DFT (PBEsol) run on cubic PuRh3 (Pm-3m, No. 221), neutral vacant Pu site, periodic cell with 32 atoms (remark: doubtful) finished: DOS within ~0.4 eV of EF = 2.004 states/eV per atom, spin polarization near the Fermi level = 57.96 %, net magnetic moment of the simulation cell (spin only) = 21.97 μB
rVV10 run on Hf2TiS2Se4 (P-3m1), neutral S vacancy, 36-atom cell (remark: doubtful: the average over energy may be far from the value at the Fermi level itself, and can even change the other way) finished: DOS within ~0.4 eV of EF = 0.382 states/eV per atom
DFT (PBEsol) run on AgCu2I4 (I-4), neutral Ag vacancy, 35-atom cell finished: DOS within ~0.4 eV of EF = 0.790 states/eV per atom
DFT (r2SCAN) run on cubic Ag7In (Fm-3m, No. 225), Cd on the In site, sublattice concentration 1/4 finished: DOS within ~0.4 eV of EF = 0.245 states/eV per atom
rev-vdW-DF2 run on orthorhombic Pd4Cu5 (Immm, No. 71), neutral antisite Cu on the Pd sublattice, periodic cell with 27 atoms finished: DOS within ~0.4 eV of EF = 0.492 states/eV per atom
optB88-vdW run on Zr2MoGe2 (P4/mbm) finished: DOS within ~0.4 eV of EF = 0.401 states/eV per atom
DFT (PBEsol) run on ZrReS4, Ta on the Re site in a sheet, sublattice concentration 1/6 finished: DOS within ~0.4 eV of EF = 0.379 states/eV per atom
DFT (r2SCAN) run on tetragonal MgPt5Ga (P4/mmm, No. 123), In on the Ga site, sublattice concentration 1/4 finished: DOS within ~0.4 eV of EF = 0.696 states/eV per atom